Computed values

We ran rev-vdW-DF2 on one Ru atom filling a single Ti vacancy 0.2 Å beneath the Si/Ti-terminated (0001) facet of Ti5Si3 (remark: this method missed its lab check on pure metals) and found that its substitution energy E_sub (Ru on the Ti site, elemental solid reference states) is -0.06 eV and its E_seg (vs. equivalent site 5.1 Å deep, negative when this site is preferred) is -0.74 eV. We ran HSE06 on r2SCAN+rVV10 geometries on Gd-doped monoclinic ZrO2 (P21/c) with Gd on 18.8% of cation sites and charge-compensating vacancies on 4.69% of O sites (zero pressure, one Zr26Gd6O61 SQS) (remark: not checked against measurements; the polar phase is strongly distorted; a more distorted form of the stress-free polar phase is lower; 4f levels left out) and found that its highest occupied level relative to that of the polar Pca2_1 phase, aligned at the anions is -0.09 eV and its CBO with respect to the polar Pca21 phase, aligned at the anions is 0.07 eV. When SiH2(NHtBu)2 adsorbed on bare InP(110) (molecularly adsorbed at 0.68 per nm²) is calculated with r2SCAN+rVV10, the q_ads (Bader, net) is 0.04 e and the vacuum level shift upon adsorption is -0.86 eV. We ran PBEsol + Boltzmann transport with a constant mean free path on LuPdIn in P-62m (geometry optimized at the r²SCAN level) (remark: the same calculation in r2SCAN missed its lab check; the mean Hall coefficient's sign depends on the scattering that is assumed; so anisotropic that a polycrystal's value can lie far from the mean) and found that its ordinary RH (B ∥ a, B → 0, 295 K) is 1.59 ×10⁻¹⁰ m³/C, its normal Hall coefficient at 295 K in a weak magnetic field parallel to c (negative for n-type conduction) is -4.19 ×10⁻¹⁰ m³/C and its low-field ordinary Hall constant at 295 K, averaged over field directions (positive if hole-like) is -0.336 ×10⁻¹⁰ m³/C. We ran PW6B95-D3(BJ)//ωB97X-D3(BJ) (ωB97X-V for some structures) on the product complex (PC) for the ligand exchange RuF5(g) + Zn(C2H5)2(g) → Ru(C2H5)F4(g) + Zn(C2H5)F(g) (quartet state) (remark: not checked against measurements; spin-contaminated) and found that its ΔH(298 K) relative to separated reactants is -315.7 kJ mol⁻¹. We ran scalar-relativistic LDA on the phosphorus–osmium neutral-atom pair in isolation (lowest-energy state found, classical scattering from the repulsive branch, as a function of c.m. collision energy) (remark: not checked against measurements) and found that its elastic momentum-transfer cross section Qm at 100 eV is 3.86 Å², its elastic momentum-transfer cross section Qm at 300 eV is 2.46 Å², its elastic momentum-transfer cross section Qm at 1000 eV is 1.31 Å² and its elastic momentum-transfer cross section Qm at 3000 eV is 0.672 Å². We ran r2SCAN with half a core hole on the mean spectrum of 32 random O atoms in amorphous indium gallium zinc oxide with an atomic ratio of In:Ga:Zn = 1:1:2 (1 eV-broadened spectrum of the pristine material, energy-calibrated to the exp. ZnO peak) (remark: such values missed their lab check; a learned potential made the glass) and found that its O K-edge absorption onset at a cross section of 0.25 Mb is 531.93 eV, its O K-edge absorption centroid position in the 528–548 eV window is 538.86 eV and its photon energy at the only peak of the oxygen K-edge X-ray absorption spectrum is 537.4 eV. We ran optB88-vdW//rev-vdW-DF2 on SiClCH3 on Ni-terminated delta-Ni2Si(100) (axes b < a < c) (remark: the same calculation in rev-vdW-DF2 missed its lab check; some starts fell apart, so it may be short-lived) and found that its formation energy referenced to gas-phase CH4, SiH4, HCl and H2 is -1.80 eV. When the calcium–bismuth neutral-atom pair in isolation (best candidate found for the electronic ground state) is calculated with scalar-relativistic r2SCAN, the energy of the HOMO with the atoms 0.3 Å apart is -4.06 eV, the energy of the HOMO with the atoms 0.35 Å apart is -4.32 eV, the energy of the HOMO with the atoms 0.4 Å apart is -2.82 eV, the energy of the HOMO with the atoms 0.45 Å apart is -2.78 eV, the energy of the HOMO with the atoms 0.5 Å apart is -2.81 eV and the energy of the HOMO with the atoms 0.6 Å apart is -3.05 eV. When the band of the in-plane vibration of H bonded to three Co (the lower in wavenumber of 2 such; one mode per cell) at the reacting site after the step EtSH → SEt* + H* (EtSH dissociates at a bond to H) on bare Co(0001) surface (computational cell 0.8 nm² in area) is calculated with r2SCAN+rVV10 (remark: not checked against measurements; the product may have lower forms), the infrared intensity per cell for polarization perpendicular to the surface is 0.0 km/mol. When NiAl in Pm-3m (in biaxial tension in (110), equal strains in the plane, free along its normal) is calculated with DFT (r2SCAN), the separation of the nickel–aluminum neighbours most extended by the load when biaxially strained by 0% is 2.477 Å, the separation of the nickel–aluminum neighbours most extended by the load when biaxially strained by 0.8% is 2.497 Å, the separation of the nickel–aluminum neighbours most extended by the load when biaxially strained by 2% is 2.527 Å, the separation of the nickel–aluminum neighbours most extended by the load when biaxially strained by 4% is 2.576 Å, the separation of the nickel–aluminum neighbours most extended by the load when biaxially strained by 6% is 2.626 Å and the separation of the nickel–aluminum neighbours most extended by the load when biaxially strained by 8% is 2.675 Å. When the sublimation 1/2 Ga2(C2H6NO)2(Me)4(s) → GaC4H12NO(g) (C2H6NO has SMILES CN(C)[O-]) (molecular crystal, space group P21/c, 2 formula units per primitive cell) is calculated with rev-vdW-DF2 (remark: this method missed its lab check on differences between like compounds), the zero-point energy contribution to the sublimation enthalpy is -7.5 kJ mol⁻¹. We ran r2SCAN+rVV10 on a surface Si atom (bonded to H and 3 Si; 1.5 Å below the surface's top heavy atom; one of 4 alike) of Si(100)-(2×1), with one OH and one H on each dimer, and every OH on the same side of the row and found that its bond length d(Si-H) is 1.49 Å, its Si-Si bond length (min) is 2.35 Å and its upper end of the Si–Si bond-length range is 2.42 Å. When O at an interstitial site in amorphous In-Ga-Zn oxide (In:Ga:Zn = 2:3:1 at. ratio) (site that at defect charge 0 hosts a peroxo group, with two O–In bonds of 2.16 and 2.26 Å from one O and two of 2.16 and 2.24 Å from the other) is calculated with hybrid DFT (HSE06) (remark: a learned potential made the glass; not checked against measurements, and a related check on crystals missed; a single hole may be bound too weakly; one site in one model), the Ec − ε(0/-) is 1.26 eV, the Ec − ε(-/2-) is 1.50 eV, the ε(0/-) − Ev is 1.43 eV and the ε(-/2-) − Ev is 1.19 eV. When a Ga-on-Zn antisite defect complexed with an In-site vacancy in IGZO (InGaZnO4) in P2/m (Ga and Zn ordered in rows, charge -1, spin 1/2, on the In site with 6 O at a mean 2.19 Å, about Cs symmetry, nucleus: O with 1 Zn at 2.02 Å and 2 In at 2.22 to 2.23 Å, with the most spin) is calculated with PBEsol on HSE06 geometries, the Fermi contact hyperfine coupling a_iso of ¹⁷O is -20.7 MHz, the anisotropic part b of the ¹⁷O hyperfine interaction (A∥ = a_iso + 2b) is -82.4 MHz, the ¹⁷O NQCC is -7.92 MHz and the Voronoi spin population of the atom is 0.578 electrons. We ran rev-vdW-DF2 on gaseous Zn4(dmae)4(Me)4 (from the crystal with space group P42/n, 2 formula units per primitive cell) and found that its μ is 0.03 D, its lowest harmonic frequency is 19 cm-1, its mean Zn–O bond distance is 2.004 Å, its mean Zn–C bond distance is 1.968 Å and its mean Zn–N bond distance is 2.250 Å. We ran HISS on Si-site Hg in zinc-blende Si0.5Ge0.5 (chemically ordered alloy, total spin moment of 1 μ_B in the -1 charge state and 0 μ_B in the -2 charge state) (remark: from an extrapolated curve; such barriers missed their lab check, and real ones can be far lower) and found that its height of the crossing point above the initial-state minimum in the configuration coordinate diagram, hole capture at q = -2 is 0.99 eV. When rutile TiO2 with 1 Al for Ti and 1 interstitial Li in 16 formula units (lowest arrangement found, stress-free, space group Cm, the ideal rutile cell's axes a ≤ b) is calculated with r2SCAN+rVV10 (remark: not checked against measurements; the rutile cell can't hold a distortion that may lower it; undoped rutile TiO2 comes out much too soft; includes local shifts around the defects), the average polar displacement of Ti along a is 0.005 Å, the site-averaged Ti polar displacement δb is 0.005 Å, the site-averaged Ti polar displacement δc is 0.000 Å and the ionic polarisation (point-charge model, formal valences) is 1.4 μC cm⁻². We ran DFT (LDA) on Al,F-codoped polar orthorhombic HfO2 (Pca2₁) with Al on 12.5% of cation sites and F on 6.25% of anion sites (mechanically free, single Hf28Al4O60F4 SQS, monodomain, long axis as 1, polarization as 3, sign of P taken from the fluorite reference) (remark: not checked against measurements; a more distorted form of the stress-free polar phase is lower) and found that its C44 is 83 GPa, its C55 is 75 GPa and its C66 is 105 GPa. We ran DFT (PBEsol) on ZrO2 (Pca2₁) ((111)-oriented film under -3% epitaxial (biaxial) strain, coherent switching by the shift-across (SA) path through Pbcm) (remark: not checked against measurements) and found that its barrier height for polarization switching is 106.4 meV per formula unit and its spontaneous polarization Ps (half the switched charge along c) is 63.4 μC cm⁻². When the reaction NH2N* → NH2* + N* on Mo(110) is calculated with rev-vdW-DF2 (remark: this method missed its lab check), the activation energy from the adsorbed reactant is 0.56 eV. We ran PBE0-D3(BJ)//ωB97X-D3(BJ) on the gas-phase ion-pair formation e⁻ + Mg(allyl)2 → Mg(allyl)⁺ + allyl⁻ + e⁻ (remark: not checked against measurements) and found that its reaction threshold energy from thermochemistry at 0 K is 8.41 eV. When CHCCH* → CHC* + CH* on Rh(211) is calculated with rev-vdW-DF2 (remark: this method missed its lab check; DFT didn't follow the whole path), the activation energy from the adsorbed reactant is 0.64 eV. We ran HSE06 on r2SCAN geometries on a Zn atom (bonded to 4 O at 1.92 to 2.05 Å) in amorphous indium gallium zinc oxide with an atomic ratio of In:Ga:Zn = 1:2:1 (quenched, defect-free, sample ID 4) (remark: such values missed their lab check; a learned potential made the glass) and found that its ⁶⁷Zn quadrupolar coupling constant C_Q is -21.5 MHz.